Cs2BrI (space group P4/mmm)
functional: GGA-PBEsol
lowest q = 0 optical phonon frequency ν_opt (minus sign if imaginary): 21.65 cm^-1
mean high-frequency relative permittivity: 2.753